In-Ga-Zn oxide (amorphous, 2:3:1 metal atomic ratio), Ga atom (bonded to 5 O at 1.84 to 2.29 Å) (the lower in coupling of 2 such), defect-free, melt-quenched sample 7
functional: r²SCAN
remark: such values missed their lab check; a learned potential made the glass
C_Q(⁷¹Ga): -26.8 MHz
η_Q: 0.71

4H-silicon carbide (space group P63mc), nearest-neighbor P_C–Mg_Si pair, 4H polytype, charge 0, spin 1/2, on the quasi-cubic site of C and the quasi-cubic site of Si, about Cs symmetry, nucleus: Si with 4 C at 1.85 to 1.89 Å, 1.85 Å from the atom with the most spin, mean of 2 alike
functional: DD-PBE0 on HSE06 geometries
spin density integrated over the atom's Voronoi cell: 0.002 electrons

surface decomposition of AlH3Cl* to AlH2Cl* + H* on the Al termination of NiAl(100)
functional: harmonic transition-state theory on optB88-vdW//rev-vdW-DF2
remark: the same calculation in rev-vdW-DF2 missed its lab check on barriers
log10 of the rate constant of the forward reaction in s⁻¹ at 200 °C: 10.3
log10 of the rate constant of the forward reaction in s⁻¹ at 300 °C: 10.7
log10 of the rate constant of the forward reaction in s⁻¹ at 400 °C: 11.1
base-10 logarithm of the per-site reverse rate constant in s⁻¹ at 300 °C and unit coverages: 10.0

clean (10-10)-oriented AlN surface, C atom (in C9H17N2Zr; bonded to 3 H and N; one of 4 alike) of reacted ZrCp(NMe2)3 (split into C9H17N2Zr (on Al and N) and C2H6N (on Al)), adsorption density 0.59 nm⁻²
functional: r2SCAN ΔSCF on r2SCAN+rVV10 geometries
remark: its lab check passed, but had no case like this; other products may be lower
C 1s BE (vs. E_vac of the adsorbate-free surface, one-point calibration to experiment): 290.52 eV

In-Ga-Zn oxide (amorphous, 1:3:6 metal atomic ratio), O atom (bonded to 4 Zn; 2.77 Å from the defect) at an O vacancy with one H 2.9 Å away (charge -1; as H on metal; the missing O was bonded to 1 Ga and 3 Zn; the metals nearest to the vacant site are Zn at 1.7 Å, Ga at 1.7 Å, Zn at 1.7 Å, Zn at 2.6 Å and Zn at 2.9 Å)
functional: r²SCAN
remark: such values missed their lab check; a learned potential made the glass; metals trap two of the electrons, and in HSE06 such forms are almost never as stable as charge +1
oxygen-17 quadrupolar coupling C_Q: -2.68 MHz
η_Q: 0.52

zinc-blende GaP (space group F-43m), vanadium (V, which isn't a vacancy) on Ga's site, in its lowest form at each charge
functional: r²SCAN
remark: not checked against measurements
defect relaxation volume for q = 0: 1.9 Å3
biaxial strain coefficient of the formation energy, (001) plane, tensile strain positive, charge state q = 0: -12 meV/%
strain derivative of the defect formation energy under uniaxial tension along [110], charge state 0: -6 meV/%

titanium disilicide (space group Fddd), Zn randomly substituted for Si, Si-site fraction 18%, overall site fraction 11.9/100
functional: PBEsol
root-mean-square displacement of atoms from their ideal lattice positions: 0.08 angstrom
maximum principal strain of any cell against the equal-volume ideal crystal, uncertainty up to 2 percentage points: 0.6 %

post-reactive complex for NbH3Cl2 + AlH3 → NbH4Cl + AlH2Cl (ligand exchange, gas phase), multiplicity: singlet
functional: r2SCAN-D4//ωB97X-D3(BJ)
remark: not checked against measurements
relative enthalpy ΔH at 298 K (isolated reactants taken as zero): -146.2 kJ mol⁻¹

amorphous indium zinc oxide with an atomic In:Zn ratio of 1:5, O atom (bonded to 1 In and 3 Zn; 2.62 Å from the defect) (the lower in coupling of 2 such) at an O vacancy with one H 2.7 Å away (charge -1; as H on metal; the missing O was bonded to 4 Zn; the metals nearest to the vacant site are Zn at 1.6 Å, Zn at 1.7 Å, Zn at 1.7 Å, Zn at 2.8 Å and Zn at 3.1 Å)
functional: r²SCAN
remark: such values missed their lab check; a learned potential made the glass; metals trap two of the electrons, and in HSE06 such forms are almost never as stable as charge +1
oxygen-17 quadrupolar coupling C_Q: 1.05 MHz
η_Q: 0.71

zinc-blende SiGe (space group F-43m), interstitial W, an ordered alloy, charge +1, spin 1/2, about C3v symmetry, nucleus: W with 4 Si at 2.44 to 2.52 Å and 6 Ge at 2.79 to 2.87 Å, part of the defect and with the most spin
functional: HSE06
remark: transition-metal guests' couplings missed their lab check; sensitive to the k-mesh; rough, as it's sensitive to the k-mesh; the orbital term is left out, and may be large; the isotropic part lacks core polarization; in a test radical the isotropic part was over 25% off the all-electron value
axial part b of the tungsten-183 hyperfine interaction (A∥ = a_iso + 2b): 9.41 MHz

In-Ga-Zn oxide (amorphous, 3:1:2 metal atomic ratio), In atom (bonded to 5 O; to 6 O without the defect; 2.12 Å from the defect) at an O vacancy (charge 0; the missing O was bonded to 4 In; nearest metals In at 2.0 Å, In at 2.1 Å, In at 2.2 Å, In at 2.6 Å and Ga at 3.5 Å)
functional: HSE06 on r2SCAN geometries
remark: such values missed their lab check, which had only other elements; a learned potential made the glass; includes a lasting rearrangement of the glass
¹¹⁵In nuclear quadrupole coupling constant (C_Q): 229 MHz

bare monoclinic ZrO2(-111), surface Zr atom (bonded to 6 O, and to O of the adsorbate; 1.3 Å below the adsorbate-free surface's top heavy atom) beside intact adsorbed H2O, coverage 0.75 per nm²
functional: HSE06 ΔSCF on r2SCAN+rVV10 geometries
remark: its lab check passed, but had no case like this; its calibration, in a metal, may not carry over; at best metastable, as a reacted form is lower; less sure for a transition metal in a compound
Zr 3d5/2 BE (vs. E_vac of the adsorbate-free surface, one-point calibration to experiment): 186.86 eV

amorphous SiOₓ with x = 1.5 (modelled as Si44O66), reaction Si-O + HCl → Si-Cl + H-O of one molecule with one Si-O bond, at one 1.66 Å bond picked for a low transition state, with the attacked Si bonded to 2 O and 2 Si, and the leaving O to 2 Si at an angle of 145° to the bond, with the molecule beside it, before it reacts
functional: r2SCAN+rVV10
remark: the glass is a bond-switching model
d(Si–O) between the attacked and leaving atoms: 1.69 angstrom
interatomic distance from the attacked Si center to the Cl of the reacting molecule: 3.45 angstrom
distance between the Cl of the molecule and the transferred H: 1.30 angstrom
interatomic distance between the departing O and the migrating H: 1.81 angstrom

ZnO(0001) (wurtzite, hydroxylated, 5.6 bridging OH/nm²), surface O atom (bonded to H and Zn, and to Sn of the adsorbate; 0.7 Å above the adsorbate-free surface's top heavy atom) beside the adsorbed product of the step O-Sn(OMe)3* + H2O → O-Sn(OH)(OMe)2* + MeOH (earlier: Sn(OMe)4 monomer binds at O-H and loses OMe as MeOH), adsorption density 0.92 nm⁻²
functional: r2SCAN on r2SCAN+rVV10 geometries
remark: the slab has an unscreened polarization field; the product may have lower forms
ground-state Bader charge of O: -1.27 e
final-state partial charge on O from Bader analysis, including the charge of the core hole: -0.82 e

monoclinic hafnium oxide (space group P21/c), nearest-neighbor Li_i–N_O pair, charge -1, spin 1/2, on the O site with 4 Hf at a mean 2.20 Å, about C1 symmetry, nucleus: O with 1 Li at 2.03 Å and 4 Hf at 2.14 to 2.30 Å, 3.93 Å from the atom with the most spin
functional: DD-PBE0 on HSE06 geometries
remark: this charge is never the stable one
¹⁷O isotropic hyperfine coupling constant: -7.09 MHz
electron–nuclear dipolar coupling constant T for ¹⁷O (A∥ = A_iso + 2T): -3.93 MHz
quadrupolar coupling constant χ of oxygen-17: 1.04 MHz
spin density integrated over the atom's Voronoi cell: 0.031 electrons

reaction TiCpCl3* + H* → TiCpCl2* + HCl* on N/Ti-terminated TiN(100)
functional: harmonic transition-state theory on rev-vdW-DF2
remark: this method missed its lab check on barriers; an adsorbed state has a lower form, perhaps behind a barrier; only an estimate, as no saddle converged; a reactant or product has no intact minimum
log10 of the forward rate constant in s⁻¹ at 200 °C, per site at unit coverages: 4.3
log10 of the forward rate constant in s⁻¹ at 300 °C, per site at unit coverages: 5.7
log10 of the forward rate constant in s⁻¹ at 400 °C, per site at unit coverages: 6.6

the second transition state in the aqueous cleavage of the Si-H bond of SiH(SiH3)F-H (a cluster model of silicon) by HF2⁻, 3 further explicit waters, etchant at 1 mol/L, associative path; at this point: Si-O forms, Si-H breaks and H transfer
functional: B3LYP-D4/C-PCM
distance between the central Si and the leaving H: 1.834 angstrom
abs(ν_imag): 418 1/cm

HZO (space group Pc), nearest-neighbor Si_Hf–Ga_Hf pair, polar orthorhombic phase, Hf and Zr in alternate (001) planes, charge 0, spin 1/2, about C1 symmetry, nucleus: Zr with 7 O at 2.04 to 2.33 Å, 3.45 Å from the atom with the most spin
functional: DD-PBE0 on HSE06 geometries
remark: a lower, rearranged state exists; the isotropic part lacks core polarization
⁹¹Zr anisotropic hyperfine coupling constant b (A∥ = a + 2b): 0.19 MHz

•In≡P2O dangling bond with an added Cl, near the Al2O3/InP(001) interface with In termination, d = 0.4 Å into InP, measured from interface 1 (Al2O3 on the upper, cation-terminated (001) face of InP)
functional: HSE06
remark: one site in one model; includes a wider rearrangement of the stack; the site was built around H, so may be tight; a lower structure may be missing; the passivant also bonds to other atoms; not checked against measurements
binding energy with respect to free atomic chlorine (positive if favorable) for a Fermi level at the InP valence band edge: 2.59 eV
energy released on binding a free Cl atom with the Fermi level in the middle of the InP band gap: 3.25 eV

dissociation of adsorbed Ru(CO)4 into adsorbed Ru(CO)3 and CO on Al-terminated RuAl(100) with 13.0 preadsorbed H atoms per nm², in-plane cell area 1.07 nm²
functional: rev-vdW-DF2
remark: the saddle has no imaginary mode on a rigid slab; the layer rearranges into a higher form than its reference, and a lower one may exist
Ru-C separation at the saddle point for the dissociating bond: 2.87 angstrom
net charge on the adsorbate at the saddle point (Bader partitioning): -2.56 e
ZPE difference between transition state and initial state: -0.02 eV

niobium disilicide (space group P6222), Cu_Si defect, chemical-potential range limited by precipitation of the pure elements or by vacancies forming spontaneously, without other compounds as competing phases
functional: r²SCAN
remark: not checked against measurements
heat of solution of bulk copper at the Nb-rich limit: 0.36 eV
heat of solution of bulk copper at the Si-rich limit: 1.16 eV

layered hexagonal phase of GaN containing magnesium at 16.7% and hafnium at 16.7% of the cation sites, constrained to stay flat, Ga32Mg8Hf8N48 SQS supercell, one configuration, coherent with wurtzite (0001) at 0% biaxial strain
functional: HSE06 on r2SCAN+rVV10 geometries
remark: not checked against measurements
total energy difference with respect to the wurtzite-phase film: 352.9 meV per formula unit

clean Co(0001), Cl atom (in Cl3OW; bonded to W, and to 2 Co of the surface) of reacted WOCl4 (split into Cl3OW (on Co) and Cl (on Co)), adsorption density 1.19 nm⁻²
functional: RPBE ΔSCF on r2SCAN+rVV10 geometries
remark: its lab check passed, but had no case like this; other products may be lower
Cl 2p3/2 binding energy (referenced to the Fermi level, calibrated to one measured line): 198.92 eV

interstitial hydrogen in amorphous indium silicon oxide (In:Si = 14:1), mean across sites, E_F at CBM, reservoir ½H2
functional: DD-PBE0
remark: a learned potential made the glass; not checked against measurements; some of its traps are shallow in r2SCAN, and may ionise in a larger cell
defect formation energy, q = -1: 0.88 eV

a 3-layer stack of α-In2Se3 (fourfold side down) in AbBcA CaAbC BcCaB stacking, sites lettered from the bottom, anions in capitals
functional: optB86b-vdW
remark: not checked against measurements; rough, as the gap is nearly or fully closed
E_VBM − E_vac (top side): -6.441 eV
CBM vs. vacuum (top surface): -6.518 eV

underdense amorphous InGaZnO4 of density 5.53 g/cm³, nearest metal to an H on metal at an O vacancy holding one H (charge -1; with two electrons trapped on metals)
functional: r²SCAN
remark: such values missed their lab check; a learned potential made the glass; most sites may ionize in a larger cell; some sites include a lasting rearrangement of the glass; most sites are probably less stable than at charge +1
mean absolute ⁶⁷Zn quadrupolar coupling constant C_Q over 8 sites where that atom is Zn: 25.9 MHz
minimum magnitude of the ⁶⁷Zn quadrupolar coupling constant C_Q over 8 sites where that atom is Zn: 13.9 MHz
largest absolute ⁶⁷Zn NQCC (C_Q) of 8 sites with Zn in that position: 46.4 MHz
variability (1 SD) in the magnitude of the ⁶⁷Zn QCC (C_Q) across 8 Zn-occupied sites: 11.1 MHz

clean Mo(110), C atom (in C14H20HfO; bonded to H and 2 C, and to 2 Mo of the surface; one of 3 alike) of reacted Hf(MeCp)2Me(OMe) (rearranged), adsorption density 0.65 nm⁻²
functional: RPBE ΔSCF on r2SCAN+rVV10 geometries
remark: not checked against measurements; other products may be lower
core-level C 1s binding-energy shift (relative to C bonded to H, 2 C and Hf in gaseous Hf(MeCp)2Me(OMe), a weighted mean over 8 such atoms, after adding the adsorbate-free surface's work function): -1.13 eV

the reaction Rh(C2H4)2(acac)* → Rh(CH3C(O)CHC(CH2)O)(C2H4)2* + H* on Rh(211) precovered with 7.9 O per nm², 1.78 nm² cell, acac: acetylacetonate
functional: optB88-vdW//rev-vdW-DF2
remark: the same calculation in rev-vdW-DF2 missed its lab check on clean surfaces' barriers; the surface itself rearranges
forward activation barrier from the adsorbed reactant: 1.67 eV

dangling bond on a Ga atom bonded to three N, with Cl added, near the interface of Si3N4 on the polar orientations of Al0.25Ga0.75N, cation-polar (0001) Al0.25Ga0.75N/Si3N4 interface #1, site 0.6 Å into Al0.25Ga0.75N
functional: r²SCAN
remark: one site in one model; the site was built around H, so may be tight; a lower structure may be missing; the passivant also bonds to other atoms; not checked against measurements
passivation reaction energy relative to Cl2 molecules, with the Fermi level at Al0.25Ga0.75N midgap (negative if exothermic): -1.55 eV
reaction energy of passivation by HCl with 1/2 H2 released (negative if exothermic), E_F at mid-gap of Al0.25Ga0.75N: -0.58 eV

amorphous In-Ga-Zn oxide (In:Ga:Zn = 1:4:1), O atom (bonded to 3 Ga; 3.69 Å from the defect) at an O vacancy holding one H (charge +1; as H on metal; the missing O was bonded to 2 Ga and 1 Zn; nearest metals Ga at 1.7 Å, Ga at 2.2 Å, Zn at 2.7 Å, Ga at 2.9 Å and Ga at 3.5 Å)
functional: r²SCAN
remark: not checked against measurements; a learned potential made the glass; without the cell's charged background, about 0.2 eV higher per unit of positive charge; with the core hole its sign may differ
initial-state O 1s binding energy relative to the average for oxygen in the defect-free film: 0.67 eV
defect-induced initial-state shift in the O 1s binding energy of the same atom: -0.04 eV

the gas-phase dissociation YCl2(OSiMe3)⁻ → YCl2⁻ + OSiMe3
functional: ωB97M-V//ωB97X-D3(BJ)
remark: not checked against measurements
D(0 K): 5.36 eV

Sc-doped Pbcn Hf0.75Zr0.25O2 (6.25 cat.% Sc) with compensating O vacancies on 1.56% of O sites, stress-free, Hf23Zr7Sc2O63 SQS supercell, one configuration
functional: PBEsol
remark: not checked against measurements
energy referenced to the polar Pca21 structure: 85.7 meV per formula unit